Simulation summary

When SiS (Cmc21) is calculated with r2SCAN and r2SCAN+rVV10, the high-frequency dielectric constant is 7.10, the ionic dielectric constant is 2.36, the refractive index (RI) is 2.66, the n_max − n_min is 0.985, the R (below E_g) is 0.206 and the clamped-ion polarisability is 7.09 Å³ per formula unit. We ran r2SCAN on ErBi2O4Cl (P4/mmm, tetragonal) (temp. 600 K) and found that its median heat-carrier speed in the most thermally conductive direction is 2.1 km/s and its median τ of heat-carrying phonons along the κ_max direction is 5.0 ps.